Computed values

(101) surface of α-cristobalite SiO2 with 4.9 single Si-OH groups per nm², reaction O-H* + Hf(NEtMe)4 → O-Hf(NEtMe)3* + HNEtMe (Hf(NEtMe)4 = tetrakis(ethylmethylamido)hafnium), 1.63 nm² cell, gas at 10 Pa / transition-state theory on r2SCAN+rVV10 (remark: this method missed its lab check on sticking probabilities; an upper limit; no saddle was found) / log10 of the net rate per site in s⁻¹, ignoring competing reactions (150 °C) 4.1 / log10 of the net rate per site in s⁻¹, ignoring competing reactions (250 °C) 4.1 / log10 of the net rate per site in s⁻¹, ignoring competing reactions (350 °C) 4.0 / log10 of the net rate per site in s⁻¹, ignoring competing reactions (450 °C) 4.0